{"formula": "a-HfO₂ between two TiN(001) contacts (5.2 extra O/nm²)", "case": "O atom (bonded to 1 Si at 1.66 Å and 2 Hf at 2.23 to 2.27 Å; bonded to the added Si; 2.0 Å into the amorphous HfO2 from the electrode's outer plane) at Si on Ti's site (0.9 Å outside the electrode's outer plane) in a stack", "xc": "PBEsol ΔSCF on r2SCAN geometries", "remark": "atoms' shifts narrowly missed their lab check; one small model of the interface; the stack has a lower, rebuilt form; includes a wider rearrangement of the stack; atoms move off their sites; the shift's zero is unsure by a few tenths of an eV", "ΔBE(O 1s) vs. the defect-free a-HfO₂ average at 3–5.5 Å from the metal [eV]": 0.47, "initial-state contribution to the O 1s core-level shift relative to the average line 3 to 5.5 Å from the metal in defect-free amorphous HfO₂ [eV]": 0.30, "final-state component of the O 1s CLS vs. the mean line in defect-free a-HfO₂ at 3–5.5 Å from the metal [eV]": 0.17}